gas-phase reaction ZrCl3(OtBu) → ZrCl3(OH) + Me2C=CH2
functional: transition-state theory on CCSD(T)//PBE0-D3(BJ)
remark: not checked against measurements
log10 of the high-pressure rate constant in s⁻¹ (400 °C): -1.8